Calculated properties

[Al(CH4N2O)(H2O)5]³⁺(aq) (octahedral, singlet, ligand bound by 1 carbonyl O; ligand, in any protonation state: urea) was studied in B3LYP-D4/C-PCM with 12 explicit outer waters, where its mean bond length from Al to the ligand's carbonyl O equals 1.873 Å, its Al–water bond distance (avg.) equals 1.914 Å, its nHB donated to outer-shell waters equals 10 and its no. of H-bonds accepted from outer H₂O equals 2.